Calculated properties

Task: estimate the PBE result for neutral Si on the Ge site in GeSi2N4 (No. 122) (28-atom simulation cell, with respect to the elemental phases).
Answer: formation enthalpy -2.27 eV

Q: What does PET-MAD-S 1.6+D3(BJ) (machine-learned potential) give for the cadmium telluride CdTe?
A: The polycrystalline P-wave velocity is 3.059 km s⁻¹, the transverse elastic wave velocity in the polycrystal is 1.359 km s⁻¹ and the θ_D^el is 140.3 K.
In experiments on it, the longitudinal speed of sound is 3.08 km/s, the transverse speed of sound is 1.7 km/s (zincblende, 300 K) and the Debye temperature is 164 K (from elastic constants).

Task: estimate the optB86b-vdW result for the lanthanum lutetium boride LaLuB12 (No. 225) (remark: doubtful: it includes the strain energy of another functional's geometry).
Answer: formation energy from the elements -0.43 eV per atom

Task: estimate the PET-OMAD-S+D3(BJ) (machine-learned potential) result for SnPt2S6 (C2/m) (remark: doubtful: it relaxed to a cell whose proportions differ from the given one's by over 8%).
Answer: bulk elastic modulus 52 GPa

Task: estimate the PBE result for the magnesium zinc oxide Mg3ZnO4 (No. 166).
Answer: calculated minimum direct energy gap 3.153 eV

Task: estimate the PET-MAD-S 1.6 (machine-learned potential) result for the hafnium zirconium boride HfZrB4 (No. 71).
Answer: bulk elastic modulus 192 GPa

Q: What does SevenNet-l3i5 (machine-learned potential) give for MoGeSi (No. 107)?
A: The cell volume per atom is 14.6 Å³/atom.

Q: What does PBE+D3(BJ) give for the neutral Li interstitial in β-HfNCl (+1.6% biaxial strain in the (0001) plane of the ordered structure, 24-atom supercell)?
A: The displacement d_max of the most displaced host atom is 0.085 angstrom.